Computed values

Within PBE0-D3(BJ)//ωB97X-D3(BJ), the product complex of the gas-phase ligand exchange RuOF4 + Al(CH3)3 → RuO(CH3)F3 + Al(CH3)2F (singlet) (remark: not checked against measurements) is found to have an enthalpy at 298 K relative to the separated reactants of -319.0 kJ/mol. the reactant complex of the gas-phase protolysis Cu(iPr-amd) + HI → CuI + HiPr-amd (singlet; HiPr-amd: N,N'-diisopropylacetamidine, iPr-amd: N,N'-diisopropylacetamidinate) was studied in r2SCAN-D4//ωB97X-D3(BJ) (remark: not checked against measurements), where its enthalpy at 298 K relative to the separated reactants equals -152.3 kJ/mol. an intermediate species formed as TaI₅ and N₂H₄ undergo gas-phase protonolysis to Ta(NH₂NH)I₄ and HI (singlet, whose only reacting bonds are the old H-N and the new Ta-N) was studied in PBE0-D3(BJ)//ωB97X-D3(BJ) (remark: not checked against measurements), where its enthalpy at 298 K relative to the separated reactants equals -76.3 kJ/mol. Within PW6B95-D3(BJ)//ωB97X-D3(BJ), the product complex of the gas-phase ligand exchange MoOCl4 + AlI3 → MoOCl3I + AlClI2 (singlet) (remark: not checked against measurements) is found to have an enthalpy at 298 K relative to the separated reactants of -110.0 kJ/mol. Within PW6B95-D3(BJ)//ωB97X-D3(BJ), the reactant complex of the gas-phase reaction Mo(MeCp)(CO)(NO) + B(OH)(OSiH3)2 → MoH(OB(OSiH3)2)(MeCp)(CO)(NO) (singlet; second reactant: a molecular model of boron's hydroxyl; surface modeled: silica) (remark: not checked against measurements) is found to have an enthalpy at 298 K relative to the separated reactants of -150.5 kJ/mol. an intermediate of the gas-phase silylation Ir(CH2CHCHCH2)Cp + SiH4 → Ir(CH2CHCHCH2)(SiH3) + CpH (singlet, whose only reacting bonds are the old Ir-C and the new Ir-Si) was studied in ωB97M-V//ωB97X-D3(BJ) (remark: not checked against measurements), where its enthalpy at 298 K relative to the separated reactants equals -59.1 kJ/mol. Within PW6B95-D3(BJ)//ωB97X-D3(BJ), the reactant-side complex (gas-phase ligand exchange, SiH₃N(CH₃)₂ + AlI₃ → SiH₂IN(CH₃)₂ + AlHI₂) (singlet) (remark: not checked against measurements) is found to have an enthalpy at 298 K relative to the separated reactants of -143.7 kJ/mol. Within PBE0-D3(BJ)//ωB97X-D3(BJ), the reactant-side complex (gas-phase ligand exchange, TaF₅ + SiH₂Cl₂ → TaClF₄ + SiH₂ClF) (singlet) (remark: not checked against measurements) is found to have an enthalpy at 298 K relative to the separated reactants of -25.3 kJ/mol. the reactant complex of the gas-phase reaction HfCpCl3 + cyclo[OSiH2OSiH2] → Hf(OSiH2OSiH2Cl)CpCl2 (singlet; second reactant: a molecular model of a siloxane ring of two Si; surface modeled: silica) was studied in r2SCAN-D4//ωB97X-D3(BJ) (remark: not checked against measurements), where its enthalpy at 298 K relative to the separated reactants equals -65.1 kJ/mol. the reactant complex of the gas-phase insertion NbCl5 + SiCl2 → Nb(SiCl3)Cl4 (singlet) was studied in ωB97M-V//ωB97X-D3(BJ) (remark: not checked against measurements), where its enthalpy at 298 K relative to the separated reactants equals -45.1 kJ/mol. Within PBE0-D3(BJ)//ωB97X-D3(BJ), an intermediate of the gas-phase insertion RhCl(CO)2 + SiF2 → Rh(SiClF2)(CO)2 (singlet, with both the old and the new bonds) (remark: not checked against measurements) is found to have an enthalpy at 298 K relative to the separated reactants of -219.0 kJ/mol. Within ωB97M-V//ωB97X-D3(BJ), the product complex of the gas-phase protolysis Mo(CH2CHCH2)Cp(CO)2 + HCl → Mo(CH2CHCH2)Cl(CO)2 + CpH (singlet) (remark: not checked against measurements) is found to have an enthalpy at 298 K relative to the separated reactants of 26.0 kJ/mol. Within r2SCAN-D4//ωB97X-D3(BJ), the entrance-channel complex of the gas-phase SnCl₂ + SiH₃ → SnCl + SiH₃Cl abstraction (doublet) (remark: not checked against measurements) is found to have an enthalpy at 298 K relative to the separated reactants of -84.6 kJ/mol. the reactant complex of the gas-phase reaction HfCpCl3 + SiH3OSiOSiH3 → Hf(SiCl(OSiH3)2)CpCl2 (singlet; second reactant: a molecular model of a twofold Si, which is a silylene; surface modeled: silica) was studied in PW6B95-D3(BJ)//ωB97X-D3(BJ) (remark: not checked against measurements), where its enthalpy at 298 K relative to the separated reactants equals -63.8 kJ/mol. the prereaction complex for HfI₄(g) + SiF(OSiH₃)₃(g) → HfFI₃(g) + SiI(OSiH₃)₃(g) (singlet; second reactant: a molecular model of a fluoride; surface modeled: silica) was studied in PW6B95-D3(BJ)//ωB97X-D3(BJ) (remark: not checked against measurements), where its enthalpy at 298 K relative to the separated reactants equals -54.4 kJ/mol. Within PW6B95-D3(BJ)//ωB97X-D3(BJ), the product complex of the gas-phase ligand exchange Pt(MeCp)(CH3)3 + AlI3 → Pt(MeCp)(CH3)2I + Al(CH3)I2 (singlet) (remark: not checked against measurements; a run didn't converge) is found to have an enthalpy at 298 K relative to the separated reactants of -94.5 kJ/mol.